Calculations on a surface Ti atom (bonded to 8 Si, and to Cl and Mo of the adsorbate; 0.1 Å above the adsorbate-free surface's top heavy atom) beside reacted MoO2Cl2 (split into ClMoO2 (on Si and Ti) and Cl (on Ti)) on clean C54-TiSi2(001) (surface coverage 0.64 nm⁻²) with r2SCAN ΔSCF on r2SCAN+rVV10 geometries (remark: its lab check passed, but had no case like this; the thin slab distorts; the surface is metastable, as it has a lower form; its calibration, in a metal, may not carry over; other products may be lower) yield a BE(Ti 2p3/2) relative to the Fermi edge with single-line experimental calibration of 453.99 eV.